Computed values

compound	space group	theory	number of 5p electrons per barium atom in filled states	occupied Ba 5p band center relative to the Fermi level [eV]	number of 5s electrons per indium atom in filled states	occupied In 5s band center relative to the Fermi level [eV]	number of 5p electrons per indium atom in filled states	number of 4s electrons per arsenic atom in filled states
BaIn2As2	P63/mmc, no. 194	r2SCAN+rVV10	6.0	-14.11	1.1	-6.15	1.8	1.6